Simulation summary

| Compound | Space group | System | Theory | Remark | Surface energy [J/m²] |
|---|---|---|---|---|---|
| Li₅Sn₂ | R-3m | (0001) surface plane, 13.2 Å slab | MACE-MPA-0 (machine-learned potential) | - | 0.6 |
| Hg₂MgSeTe₂ | I-4m2 | (100) surface plane, 4.6 Å slab | rSCAN | doubtful: it includes the strain energy of another functional's geometry | 0.2 |
| TiMo | Cmmm | (010) surface plane, 11.6 Å slab | SevenNet-l3i5 (machine-learned potential) | - | 1.9 |
| alpha-MoSi2 | I4/mmm | (001) surface, 3.9 Å film | GGA-PBE | doubtful: it includes the strain energy of another functional's geometry | 2.3 |
| TaVP₂ | Imm2 | (010) surface plane, 9.9 Å slab | GGA-PBE | - | 2.7 |
| IrPtSi₂ | P2₁/m | (010) surface plane, 5.4 Å slab | GGA-PBE | - | 1.8 |
| RuGe₂ | Fm-3m | (111) surface plane, 6.8 Å slab | GGA-PBEsol | - | 0.8 |
| Mg₂CdZnO₄ | R3m | (11-20) surface plane, 6.2 Å slab | PBE+D3(BJ) | doubtful: it includes the strain energy of another functional's geometry | 2.0 |